Calculated properties

Ca4MgAg5 (P4/mmm, tetragonal), Sc atom occupying a Ca lattice site (Sc_Ca) (8-fold site), 1-in-16 replacement by PBEsol -> average DOS within approximately ±0.4 eV of the Fermi level 0.581 states/eV per atom
NbNi (P4/mmm, tetragonal) by PBEsol (remark: without LO-TO splitting) -> ω_max(Γ) 240 cm⁻¹
Zr3TaSe7Te (Cm, monoclinic), 2D sheet, 1 ML by HSE06+D3(BJ) (remark: doubtful: it includes the strain energy of another functional's geometry) -> ΔHf -1.1 eV atom⁻¹
Cs2SnHg2Te4 (C2/m, monoclinic), (100) slab, 8.1 Å thin film by r2SCAN+rVV10 -> theoretical energy gap 1.3 eV
Sc3Mn2IrSnGe2 (Amm2, orthorhombic) by r2SCAN -> theoretical energy gap 0.0 eV
SnGeSi8 (P1) by HSE06 -> theoretical max. energy gap near EF 0.833 eV, theoretical highest occupied to lowest unoccupied eigenvalue gap 0.833 eV
MgGa5O8 (F-43m), N substituting for O (next to 4 Ga), 6.25% N by OFR2 -> average DOS within approximately ±0.4 eV of the Fermi level 0.050 states/eV per atom
RhPSe (P213), (110) surface, 8.2 Å film by LAK (remark: doubtful: it includes the strain energy of another functional's geometry) -> surface energy σ 1.6 J/m^2
FrAgSnCl6 (P312, trigonal) by HISS -> stiffness matrix element C44 5.43 GPa, Γ-point frequency of the computational cell's topmost phonon branch 315.7 cm⁻¹, Poisson's ratio (Hill) 0.358, longitudinal sound speed in the polycrystalline material 2.333 km s⁻¹, vt (polycrystal) 1.096 km s⁻¹, Debye temperature derived from elastic moduli 111.7 K
CuGeO3 (copper metagermanate) (P21/c, monoclinic), (010) slab, 13.5 Å thin film by PBEsol (remark: doubtful: two programs disagree under PBEsol) -> largest atomic spin magnetic moment 0.613 μB
Ru2CuAl3 (Cmmm, orthorhombic), (010) slab, 12.5 Å thin film by LDA (remark: doubtful: it includes the strain energy of another functional's geometry) -> surface energy σ 2.3 J/m^2
SrPdSn3 (I4mm) by HSE06 -> average DOS within approximately ±0.4 eV of the Fermi level 0.279 states/eV per atom
Y4Sc2O9 (C2/m), neutral Sc vacancy, 30-atom cell by HSE06 -> theoretical max. energy gap near EF 3.044 eV, theoretical highest occupied to lowest unoccupied eigenvalue gap 2.259 eV, total magnetization of the cell 1 μB, largest atomic spin magnetic moment 0.410 μB
TiCuAl (I4mm, tetragonal), Zn atom occupying a Cu lattice site (Zn_Cu), 1-in-9 replacement by r2SCAN -> average DOS within approximately ±0.4 eV of the Fermi level 0.625 states/eV per atom
NbO (niobium(II) oxide) (Pm-3m, cubic), Sc atom occupying a Nb lattice site (Sc_Nb), 1-in-12 replacement by PBEsol -> average DOS within approximately ±0.4 eV of the Fermi level 0.339 states/eV per atom
V5Si (Cmmm, orthorhombic) by OFR2 (remark: doubtful: it includes the strain energy of another functional's geometry) -> ΔHf -0.3 eV atom⁻¹